{"compound": "GeSb2Te4", "system": "freestanding sheet", "method": "rev-vdW-DF2", "remark": "doubtful", "ionization energy [eV]": 5.31}
{"compound": "Pb2SSe", "system": "freestanding sheet", "method": "DFT (PBEsol)", "remark": "doubtful", "ionization energy [eV]": 4.40}